Task: estimate the HSE06 hybrid DFT result for RbLi2BrCl2 (space group Immm) (uniaxial strain ε = -0.8% along [010]).
Answer: volume 24.8 Å³/atom

Q: What does TASK give for In3BP4 (space group Amm2)?
A: The computed smallest direct gap is 0.721 eV.